With PBEsol+D3(BJ), we obtain for Vac_Br (q = 0) in Ag2Br2HgI2 in P2 (28-atom supercell) (remark: doubtful: the moment doesn't fit the electron count, so bands are partly filled on this k-mesh) a calculated largest Eg near the Fermi energy of 0.505 eV and a calculated energy gap between occupied and unoccupied states of 0.000 eV.